When Cu$_2$OSe (Cmcm, no. 63) is calculated with DFT-r2SCAN, the zz component of the O electric-field-gradient tensor in its principal axis system is -1.93 ×10²¹ V/m², the quadrupole asymmetry parameter for oxygen is 0.55, the unsigned quadrupole coupling constant (QCC) of O is 1.19 MHz, the highest ν$_{NQR}$(O) is 0.340 MHz, the zz component of the Se electric-field-gradient tensor in its principal axis system is -18.4 ×10²¹ V/m² and the quadrupole asymmetry parameter for selenium is 0.58. When Y2Ni3RhSi4 (P-4m2) is calculated with DFT-r2SCAN, the NN Ni–Si separation is 2.30 angstrom, the NN Rh–Si separation is 2.38 angstrom and the NN Y–Ni separation is 3.00 angstrom. When Ra$_2$ThS$_6$ (P4$_2$/nmc, no. 137) is calculated with r2SCAN+rVV10, the volume is 28.0 Å^3/atom. When CeUO$_4$ (R-3m, no. 166) is calculated with r2SCAN+U shifted to the HSE06 gap, the static refractive index n(0) is 2.50, the high-frequency relative permittivity is 6.25, the double refraction at long wavelengths is 0.724, the Δn at 589 nm is 1.758, the absorption threshold for vertical transitions at α = 1 μm⁻¹ is 1.66 eV and the calculated E$_{onset}$ − E$_g$ is 0.08 eV.